Simulation summary

When an O atom (bonded to 1 In and 2 Ga; to 2 In and 2 Ga without the defect; 2.50 Å from the defect) at an O vacancy (charge +2; the missing O was bonded to 3 In; nearest metals In at 2.0 Å, In at 2.3 Å, In at 2.4 Å, Ga at 3.1 Å and Ga at 3.4 Å) in amorphous In-Ga-Zn oxide (In:Ga:Zn = 3:2:1) is calculated with r2SCAN (remark: not checked against measurements; a learned potential made the glass; without the cell's charged background, about 0.2 eV higher per unit of positive charge; with the core hole its sign may differ), the initial-state O 1s binding-energy shift (relative to its element's mean in the defect-free film) is 0.07 eV and the initial-state O 1s binding-energy shift (relative to the same atom without the defect) is -0.26 eV.

We ran r2SCAN on an O atom (bonded to 1 In and 2 Ga; 3.97 Å from the defect) at an O vacancy (charge +2; the missing O was bonded to 2 In and 1 Ga; nearest metals Ga at 2.1 Å, In at 2.2 Å, In at 2.4 Å, Ga at 2.9 Å and Ga at 3.4 Å) in amorphous indium-gallium oxide (1:2 In:Ga) (remark: not checked against measurements; a learned potential made the glass; without the cell's charged background, about 0.2 eV higher per unit of positive charge; with the core hole its sign may differ) and found that its initial-state O 1s binding-energy shift (relative to its element's mean in the defect-free film) is -0.09 eV and its initial-state O 1s binding-energy shift (relative to the same atom without the defect) is 0.07 eV.

We ran r2SCAN on an O atom (bonded to 2 In and 2 Zn; 2.91 Å from the defect) at an O vacancy holding one H (charge +1; as H on metal; the missing O was bonded to 1 In and 3 Zn; nearest metals Zn at 1.9 Å, Zn at 2.0 Å, In at 2.3 Å, Zn at 2.6 Å and Zn at 3.4 Å) in amorphous In-Zn oxide (In:Zn = 1:2) (remark: not checked against measurements; a learned potential made the glass; without the cell's charged background, about 0.2 eV higher per unit of positive charge; with the core hole its sign may differ) and found that its initial-state O 1s binding-energy shift (relative to its element's mean in the defect-free film) is 0.35 eV and its initial-state O 1s binding-energy shift (relative to the same atom without the defect) is 0.13 eV.

We ran r2SCAN on an O atom (bonded to 3 In and 1 Zn; 2.86 Å from the defect) at interstitial H (charge +1; as a hydroxyl; nearest metals Zn at 2.3 Å, Zn at 2.3 Å, Zn at 2.6 Å, Zn at 2.9 Å and In at 3.0 Å) in amorphous In-Zn oxide (In:Zn = 1:1) (remark: not checked against measurements; a learned potential made the glass; without the cell's charged background, about 0.2 eV higher per unit of positive charge; with the core hole its sign may differ) and found that its initial-state O 1s binding-energy shift (relative to its element's mean in the defect-free film) is 0.57 eV and its initial-state O 1s binding-energy shift (relative to the same atom without the defect) is 0.04 eV.

When an O atom (bonded to 2 In and 1 Ga; to 3 In and 1 Ga without the defect; 3.56 Å from the defect) at an O vacancy holding two H (charge +2; as one H on metal and a hydroxyl; the missing O was bonded to 4 In; nearest metals In at 2.2 Å, In at 2.2 Å, In at 2.2 Å, In at 2.7 Å and In at 3.8 Å) in amorphous indium-gallium oxide (3:1 In:Ga) is calculated with r2SCAN (remark: not checked against measurements; a learned potential made the glass; without the cell's charged background, about 0.2 eV higher per unit of positive charge; with the core hole its sign may differ), the initial-state O 1s binding-energy shift (relative to its element's mean in the defect-free film) is 0.03 eV and the initial-state O 1s binding-energy shift (relative to the same atom without the defect) is 0.27 eV.

We ran r2SCAN on an O atom (bonded to 3 Ga; 3.91 Å from the defect) at an O vacancy holding one H (charge +1; as H on metal; the missing O was bonded to 3 Ga; nearest metals Ga at 1.9 Å, Ga at 2.2 Å, Ga at 2.5 Å, Ga at 3.4 Å and Ga at 3.4 Å) in amorphous indium-gallium oxide (1:5 In:Ga) (remark: not checked against measurements; a learned potential made the glass; includes a lasting rearrangement of the glass; without the cell's charged background, about 0.2 eV higher per unit of positive charge; with the core hole its sign may differ) and found that its initial-state O 1s binding-energy shift (relative to its element's mean in the defect-free film) is -0.27 eV and its initial-state O 1s binding-energy shift (relative to the same atom without the defect) is -0.02 eV.

We ran r2SCAN on an O atom (bonded to 2 In and 2 Zn; 2.45 Å from the defect) at an O vacancy (charge +2; the missing O was bonded to 3 In and 1 Zn; nearest metals In at 2.3 Å, In at 2.3 Å, In at 2.4 Å, Zn at 2.8 Å and Zn at 3.3 Å) in amorphous In-Ga-Zn oxide (In:Ga:Zn = 2:1:3) (remark: not checked against measurements; a learned potential made the glass; without the cell's charged background, about 0.2 eV higher per unit of positive charge; with the core hole its sign may differ) and found that its initial-state O 1s binding-energy shift (relative to its element's mean in the defect-free film) is 0.20 eV and its initial-state O 1s binding-energy shift (relative to the same atom without the defect) is 0.20 eV.

We ran r2SCAN on an O atom (bonded to 3 Ga; 2.74 Å from the defect) at an O vacancy with two H 2.7 and 4.2 Å away (charge +2; as one H on metal and a hydroxyl; the missing O was bonded to 3 Ga; the metals nearest to the vacant site are Ga at 2.0 Å, Ga at 2.1 Å, Ga at 2.4 Å, Ga at 2.8 Å and Ga at 3.4 Å) in amorphous gallium-zinc oxide (5:1 Ga:Zn) (remark: not checked against measurements; a learned potential made the glass; without the cell's charged background, about 0.2 eV higher per unit of positive charge; with the core hole its sign may differ) and found that its initial-state O 1s binding-energy shift (relative to its element's mean in the defect-free film) is 0.85 eV and its initial-state O 1s binding-energy shift (relative to the same atom without the defect) is 0.14 eV.

We ran r2SCAN on an O atom (bonded to 1 Ga and 2 Zn; 2.72 Å from the defect) at an O vacancy holding one H (charge +1; as H on metal; the missing O was bonded to 2 Ga and 1 Zn; nearest metals Ga at 1.8 Å, Zn at 2.1 Å, Ga at 2.7 Å, Ga at 3.6 Å and Ga at 3.6 Å) in amorphous gallium-zinc oxide (2:1 Ga:Zn) (remark: not checked against measurements; a learned potential made the glass; without the cell's charged background, about 0.2 eV higher per unit of positive charge; with the core hole its sign may differ) and found that its initial-state O 1s binding-energy shift (relative to its element's mean in the defect-free film) is -0.60 eV and its initial-state O 1s binding-energy shift (relative to the same atom without the defect) is 0.14 eV.

When an O atom (neighbours Zn at 1.92 Å (which has 4 O), Zn at 1.94 Å (4 O), In at 2.08 Å (5 O), Zn at 2.08 Å (4 O); 2.96 Å from the defect) at an O vacancy holding one H (charge +1; as H on metal; the missing O was bonded to 1 In and 3 Zn; nearest metals Zn at 1.8 Å, In at 2.1 Å, Zn at 2.5 Å, Zn at 2.6 Å and Zn at 2.9 Å) in amorphous In-Zn oxide (In:Zn = 1:3) is calculated with r2SCAN (remark: not checked against measurements; a learned potential made the glass; without the cell's charged background, about 0.2 eV higher per unit of positive charge; with the core hole its sign may differ), the initial-state O 1s binding-energy shift (relative to its element's mean in the defect-free film) is 0.44 eV and the initial-state O 1s binding-energy shift (relative to the same atom without the defect) is 0.30 eV.

When an O atom (bonded to 1 In and 2 Ga; 2.58 Å from the defect) at an O vacancy (charge +2; the missing O was bonded to 3 Ga; nearest metals Ga at 2.2 Å, Ga at 2.2 Å, Ga at 2.8 Å, Ga at 2.9 Å and Ga at 3.5 Å) in amorphous indium-gallium oxide (1:1 In:Ga) is calculated with r2SCAN (remark: not checked against measurements; a learned potential made the glass; without the cell's charged background, about 0.2 eV higher per unit of positive charge; with the core hole its sign may differ), the initial-state O 1s binding-energy shift (relative to its element's mean in the defect-free film) is 0.62 eV and the initial-state O 1s binding-energy shift (relative to the same atom without the defect) is 0.09 eV.

We ran r2SCAN on an O atom (bonded to 2 In, 1 Ga and 1 Zn; 2.73 Å from the defect) at an O vacancy (charge +2; the missing O was bonded to 3 In; nearest metals In at 2.4 Å, In at 2.5 Å, In at 3.0 Å, Zn at 3.1 Å and In at 3.2 Å) in non-crystalline In–Ga–Zn oxide with [In]:[Ga]:[Zn] = 3:1:1 (remark: not checked against measurements; a learned potential made the glass; without the cell's charged background, about 0.2 eV higher per unit of positive charge; with the core hole its sign may differ) and found that its initial-state O 1s binding-energy shift (relative to its element's mean in the defect-free film) is -0.02 eV and its initial-state O 1s binding-energy shift (relative to the same atom without the defect) is 0.06 eV.

When an O atom (of a hydroxyl; neighbours Ga at 1.94 Å (which has 5 O), In at 2.29 Å (6 O), In at 2.62 Å (6 O); H at 0.972 Å; 0.97 Å from the defect) at interstitial H (charge +1; as a hydroxyl; nearest metals Ga at 2.5 Å, In at 2.7 Å, Ga at 2.9 Å, In at 3.1 Å and Zn at 3.1 Å) in amorphous InGaZnO4 quenched at 3 K/ps is calculated with r2SCAN (remark: not checked against measurements; a learned potential made the glass; without the cell's charged background, about 0.2 eV higher per unit of positive charge; with the core hole its sign may differ), the initial-state O 1s binding-energy shift (relative to its element's mean in the defect-free film) is 0.63 eV and the initial-state O 1s binding-energy shift (relative to the same atom without the defect) is 1.49 eV.

We ran r2SCAN on an O atom (bonded to 1 Ga and 3 Zn; 3.54 Å from the defect) at an O vacancy holding one H (charge -1; as H on metal; the missing O was bonded to 1 Ga and 3 Zn; nearest metals Zn at 1.8 Å, Zn at 1.9 Å, Zn at 1.9 Å, Ga at 2.3 Å and Zn at 3.2 Å) in amorphous gallium-zinc oxide (1:2 Ga:Zn) (remark: not checked against measurements; a learned potential made the glass; metals trap two of the electrons, and in HSE06 such forms are almost never as stable as charge +1; without the cell's charged background, about 0.2 eV higher per unit of positive charge; with the core hole its sign may differ) and found that its initial-state O 1s binding-energy shift (relative to its element's mean in the defect-free film) is 0.12 eV and its initial-state O 1s binding-energy shift (relative to the same atom without the defect) is -0.16 eV.

We ran r2SCAN on an O atom (bonded to 3 In; 3.08 Å from the defect) at interstitial H (charge -1; as H on metal; nearest metals Ga at 1.7 Å, In at 1.9 Å, Ga at 3.0 Å, In at 3.2 Å and In at 3.4 Å) in amorphous indium-gallium oxide (2:1 In:Ga) (remark: not checked against measurements; a learned potential made the glass; the structure isn't a minimum in HSE06; usually not the lowest form at this charge; without the cell's charged background, about 0.2 eV higher per unit of positive charge; with the core hole its sign may differ) and found that its initial-state O 1s binding-energy shift (relative to its element's mean in the defect-free film) is -0.27 eV and its initial-state O 1s binding-energy shift (relative to the same atom without the defect) is -0.03 eV.

We ran r2SCAN on an O atom (bonded to 3 In; 2.69 Å from the defect) at interstitial H (charge -1; as H on metal; nearest metals In at 1.9 Å, In at 2.0 Å, In at 2.9 Å, In at 3.3 Å and In at 3.4 Å) in In2O3 (amorphous) (remark: not checked against measurements; a learned potential made the glass; the structure isn't a minimum in HSE06; usually not the lowest form at this charge; without the cell's charged background, about 0.2 eV higher per unit of positive charge; with the core hole its sign may differ) and found that its initial-state O 1s binding-energy shift (relative to its element's mean in the defect-free film) is -0.01 eV and its initial-state O 1s binding-energy shift (relative to the same atom without the defect) is -0.33 eV.

When an O atom (bonded to 2 Ga and 1 Zn; 2.65 Å from the defect) at an O vacancy (charge 0; the missing O was bonded to 2 Ga and 2 Zn; nearest metals Ga at 1.3 Å, Zn at 1.8 Å, Zn at 2.0 Å, Ga at 2.4 Å and Ga at 3.2 Å) in non-crystalline In–Ga–Zn oxide with [In]:[Ga]:[Zn] = 1:2:1 is calculated with r2SCAN (remark: not checked against measurements; a learned potential made the glass; includes a lasting rearrangement of the glass; with the core hole its sign may differ), the initial-state O 1s binding-energy shift (relative to its element's mean in the defect-free film) is 0.10 eV and the initial-state O 1s binding-energy shift (relative to the same atom without the defect) is -0.01 eV.

When an O atom (bonded to 4 Zn; 3.16 Å from the defect) at an O vacancy holding two H (charge +2; as one H on metal and a hydroxyl; the missing O was bonded to 1 Ga and 3 Zn; nearest metals Ga at 1.8 Å, Zn at 1.9 Å, Zn at 2.5 Å, Ga at 3.2 Å and Zn at 3.2 Å) in amorphous gallium-zinc oxide (1:5 Ga:Zn) is calculated with r2SCAN (remark: not checked against measurements; a learned potential made the glass; without the cell's charged background, about 0.2 eV higher per unit of positive charge; with the core hole its sign may differ), the initial-state O 1s binding-energy shift (relative to its element's mean in the defect-free film) is 0.16 eV and the initial-state O 1s binding-energy shift (relative to the same atom without the defect) is 0.28 eV.

When an O atom (bonded to 2 In and 2 Zn; 3.41 Å from the defect) at an O vacancy (charge 0; the missing O was bonded to 2 In and 2 Zn; nearest metals In at 1.6 Å, In at 1.9 Å, Zn at 2.3 Å, Zn at 2.7 Å and Zn at 2.9 Å) in non-crystalline In–Ga–Zn oxide with [In]:[Ga]:[Zn] = 5:1:6 is calculated with r2SCAN (remark: not checked against measurements; a learned potential made the glass; with the core hole its sign may differ), the initial-state O 1s binding-energy shift (relative to its element's mean in the defect-free film) is -0.09 eV and the initial-state O 1s binding-energy shift (relative to the same atom without the defect) is -0.05 eV.

When an O atom (bonded to 2 Ga and 1 Zn; 2.81 Å from the defect) at an O vacancy (charge +2; the missing O was bonded to 2 Ga and 1 Zn; nearest metals Ga at 2.0 Å, Ga at 2.1 Å, Zn at 2.1 Å, Ga at 2.2 Å and Ga at 3.2 Å) in amorphous gallium-zinc oxide (1:1 Ga:Zn) is calculated with r2SCAN (remark: not checked against measurements; a learned potential made the glass; includes a lasting rearrangement of the glass; without the cell's charged background, about 0.2 eV higher per unit of positive charge; with the core hole its sign may differ), the initial-state O 1s binding-energy shift (relative to its element's mean in the defect-free film) is -0.14 eV and the initial-state O 1s binding-energy shift (relative to the same atom without the defect) is -0.23 eV.

We ran r2SCAN on an O atom (bonded to 3 In and 1 Zn; 2.88 Å from the defect) at interstitial H (charge +1; as a hydroxyl; nearest metals Zn at 2.5 Å, In at 2.6 Å, In at 2.6 Å, In at 3.3 Å and Zn at 3.4 Å) in non-crystalline In–Ga–Zn oxide with [In]:[Ga]:[Zn] = 4:1:1 (remark: not checked against measurements; a learned potential made the glass; without the cell's charged background, about 0.2 eV higher per unit of positive charge; with the core hole its sign may differ) and found that its initial-state O 1s binding-energy shift (relative to its element's mean in the defect-free film) is -0.42 eV and its initial-state O 1s binding-energy shift (relative to the same atom without the defect) is 0.20 eV.

We ran r2SCAN on an O atom (bonded to 1 In and 2 Ga; to 1 In and 3 Ga without the defect; 3.68 Å from the defect) at an O vacancy holding two H (charge +2; as one H on metal and a hydroxyl; the missing O was bonded to 2 In and 2 Ga; nearest metals Ga at 1.9 Å, Ga at 2.4 Å, In at 2.5 Å, In at 3.0 Å and In at 3.4 Å) in non-crystalline In–Ga–Zn oxide with [In]:[Ga]:[Zn] = 2:3:1 (remark: not checked against measurements; a learned potential made the glass; without the cell's charged background, about 0.2 eV higher per unit of positive charge; with the core hole its sign may differ) and found that its initial-state O 1s binding-energy shift (relative to its element's mean in the defect-free film) is 0.58 eV and its initial-state O 1s binding-energy shift (relative to the same atom without the defect) is 0.10 eV.

We ran r2SCAN on an O atom (bonded to 1 In, 1 Ga and 2 Zn; 3.93 Å from the defect) at interstitial H (charge +1; as a hydroxyl; nearest metals Zn at 2.5 Å, Ga at 2.5 Å, Zn at 2.5 Å, In at 2.7 Å and In at 2.7 Å) in non-crystalline In–Ga–Zn oxide with [In]:[Ga]:[Zn] = 2:1:2 (remark: not checked against measurements; a learned potential made the glass; includes a lasting rearrangement of the glass; without the cell's charged background, about 0.2 eV higher per unit of positive charge; with the core hole its sign may differ) and found that its initial-state O 1s binding-energy shift (relative to its element's mean in the defect-free film) is -0.14 eV and its initial-state O 1s binding-energy shift (relative to the same atom without the defect) is -0.11 eV.

When an O atom (bonded to 3 Ga; 3.34 Å from the defect) at interstitial H (charge -1; as a hydroxyl; nearest metals Ga at 2.5 Å, Ga at 2.5 Å, Ga at 2.8 Å, Ga at 2.9 Å and Ga at 3.1 Å) in amorphous Ga2O3 is calculated with r2SCAN (remark: not checked against measurements; a learned potential made the glass; metals trap two of the electrons; without the cell's charged background, about 0.2 eV higher per unit of positive charge; with the core hole its sign may differ), the initial-state O 1s binding-energy shift (relative to its element's mean in the defect-free film) is 0.01 eV and the initial-state O 1s binding-energy shift (relative to the same atom without the defect) is -0.12 eV.

When an O atom (bonded to 1 In and 2 Ga; 3.64 Å from the defect) at interstitial H (charge -1; as a hydroxyl; nearest metals Ga at 2.4 Å, Ga at 2.4 Å, Ga at 2.5 Å, In at 2.6 Å and Ga at 2.8 Å) in non-crystalline In–Ga–Zn oxide with [In]:[Ga]:[Zn] = 1:4:1 is calculated with r2SCAN (remark: not checked against measurements; a learned potential made the glass; metals trap two of the electrons, and in HSE06 such forms are almost never as stable as charge +1; includes a lasting rearrangement of the glass; without the cell's charged background, about 0.2 eV higher per unit of positive charge; with the core hole its sign may differ), the initial-state O 1s binding-energy shift (relative to its element's mean in the defect-free film) is 0.15 eV and the initial-state O 1s binding-energy shift (relative to the same atom without the defect) is -0.23 eV.